Formula  Space group  System  Method  Result
CuGaSiO4  Cc  biaxially strained by -1.5% in the (001) plane  GGA-PBE  largest Ga–ligand distance in the first coordination shell 1.984 Å; (001) out-of-plane strain 0.956 %
CuGaAsCl  I212121  -1.6% biaxial strain in the (100) plane  GGA-PBE  largest Ga–ligand distance in the first coordination shell 2.620 Å; (100) out-of-plane strain 1.553 %
copper gallium diselenide  Pmn2_1  biaxially strained by +2% in the (100) plane  DFT-LDA  largest Ga–ligand distance in the first coordination shell 2.497 Å; (100) out-of-plane strain -1.707 %
ordered Ga0.75Al0.25As  Amm2  uniaxially strained by -4.5% along [001]  GGA-PBE  largest Ga–ligand distance in the first coordination shell 2.489 Å; mean ε_trans 1.502 %
In2GaAl3P2N4  P1  biaxially strained by +1.2% in the (001) plane  GGA-PBE  largest Ga–ligand distance in the first coordination shell 2.309 Å; (001) out-of-plane strain -0.840 %
AlGa2N3  Imm2  +1% biaxial strain in the (001) plane  GGA-PBEsol  largest Ga–ligand distance in the first coordination shell 1.961 Å; (001) out-of-plane strain -1.117 %
δ-Ni5Ga3  -  -  GGA-PBE  largest Ga–ligand distance in the first coordination shell 2.838 Å
ScGaO3  C2/m  biaxially strained by +2.4% in the (010) plane  GGA-PBE  largest Ga–ligand distance in the first coordination shell 1.914 Å; (010) out-of-plane strain -1.281 %